Calculated properties

PBEsol gives the band of the rock of CH3 bonded to Si (the 3rd highest in wavenumber of 3 such; one mode per cell) at the reacting site before the step O-SiMe3* + GaMe3 → O-GaMe2* + SiMe4 (earlier: SiMe3(NMe2) binds at O-H and loses NMe2 as HNMe2) on low-cristobalite SiO2(101) (single-silanol coverage: 4.9 nm⁻²) (1.6 nm² cell) (remark: such values missed their lab check in r2SCAN+rVV10; less sure, as it couples to atoms that were held) a harmonic vibrational frequency of 640 cm-1.
HSE06-D3//r2SCAN+rVV10 predicts that iPrOH adsorbed on bare monoclinic HfO2(001) (coverage 0.95 per nm², reacted: split into C3H7O (on Hf) and H (on O), 1 O-H bond opened) (remark: the surface is metastable, as it has a lower form; other products may be lower) has a reactive adsorption energy from the gas (negative if exothermic) of -3.06 eV.